DFT results

| Formula | Symmetry | Case | measured | Method | Remark | Result |
|---|---|---|---|---|---|---|
| MnNi5 | #189 | - | - | mBEEF | - | net moment 1.16 μB/atom |
| Cu2GeSe3 | Cc | +1% uniaxial strain along [100] | - | r2SCAN meta-GGA | - | energy relative to the unstrained cell 0.527 meV/atom; uniaxial stress, positive in tension 0.874 GPa |
| TaRh3 | #194 | on the lattice of TaCo3 | - | SevenNet-0 (machine-learned potential) | - | elastic constant C44 57.02 GPa; Poisson's ratio (Hill average) 0.469; longitudinal speed of sound in a polycrystal 8.987 km/s; transverse speed of sound in a polycrystal 2.160 km/s; elastic Debye temperature 321.0 K |
| anti-K2NiF4-type Ca4Bi2O | - | +0.5% uniaxial strain along [100] | - | HSE06 hybrid DFT | - | mean electron mass 0.24 m_e |
| MgHgSn2P4 | #82 | - | - | PBEsol+D3 | - | elastic constant C33 95.58 GPa; elastic constant C44 39.73 GPa; Poisson's ratio (Hill average) 0.323; longitudinal speed of sound in a polycrystal 4.718 km/s; transverse speed of sound in a polycrystal 2.413 km/s; elastic Debye temperature 277.1 K |
| TaMo | #227 | on the lattice of WMo | - | PBEsol+SOC | doubtful | mean Fermi velocity 7.324 10⁵ m/s |
| Ta2Sn2S6TeSe | #8 | - | - | DFT (PBEsol) | - | density of states within about 0.4 eV of the Fermi level 0.313 states/eV per atom |
| Nb4O5 | #137 | +1.2% biaxial strain in the (100) plane | - | vdW-DF-cx | - | density of states within about 0.4 eV of the Fermi level 0.345 states/eV per atom |
| TlIrS2 | #194 | - | - | r2SCAN meta-GGA | - | density 9.346 g/cm³; mean distance to the nearest neighbour 2.598 Å; lattice constant a 3.661 Å; lattice constant c 14.11 Å; mean distance from the Tl site to its 6 nearest neighbours 3.187 Å |
| Na2H4InO4Cl | P4/nmm | - | - | DFT (PBEsol) | - | volume 13.1 Å³/atom |
| SrAl2 | #191 | - | - | DFT (PBEsol) | doubtful | lattice constant c 4.147 Å |
| rhombohedral YOCl | - | - | a = 3.776, c = 27.95 Å (trigonal, YOF type, single crystal) | HSE06+D3 | - | lattice constant a 3.776 Å; lattice constant c 28.32 Å; density 3.998 g/cm³; mean distance to the nearest neighbour 2.430 Å |
| UIn3 | #221 | - | - | r2SCAN meta-GGA | - | net moment 0.00 μB/atom |
| Hf5Fe4Al | #123 | - | - | DFT-LDA | doubtful | spin polarisation near the Fermi level 18.90 % |
| MnCoLiAu6 | Cm | - | - | SevenNet-0 (machine-learned potential) | - | lowest optical phonon at the zone centre (negative if imaginary) 41.41 cm⁻¹ |
| La4As2SbBi | #10 | +1.2% uniaxial strain along [100] | - | PET-OMAD-S (machine-learned potential) | - | energy relative to the unstrained cell 0.566 meV/atom; uniaxial stress, positive in tension 0.498 GPa |
| CaCu2O3 | #59 | +3% uniaxial strain along [100] | - | PBEsol+DMFT | - | largest lasting moment of a d shell in the paramagnet 0.827 μB; largest instantaneous moment of a d shell 0.932 μB |
| C6H5IN2 | #2 | - | - | r²SCAN+D4 | - | volume 13.4 Å³/atom |
| Ta6FeAl2 | P-62m | - | - | DFT-LDA | doubtful: it includes the strain energy of another functional's geometry | energy of formation -0.16 eV/atom |
| Ca2CrO4 | #139 | spins alternating (101) planes | - | DFT (PBEsol) | - | density 4.077 g/cm³; mean distance to the nearest neighbour 1.983 Å |
| Y4CoNi3Sn2 | Cm | -1% biaxial strain in the (010) plane | - | r2SCAN meta-GGA | - | density of states within about 0.2 eV of the Fermi level 0.660 states/eV per atom; energy relative to the unstrained cell 1.792 meV/atom; mean in-plane stress, positive in tension -1.438 GPa |
| Mg3Cu3As4 | #215 | - | - | DFT (PBEsol) | - | volume 19.6 Å³/atom |
| Cu2ZnGaTe4 | Ama2 | - | - | DFT-LDA | - | density of states within about 0.4 eV of the Fermi level 0.332 states/eV per atom |
| Hf3S3Se2Te | #156 | - | - | rev-vdW-DF2 | - | density of states within about 0.2 eV of the Fermi level 0.207 states/eV per atom |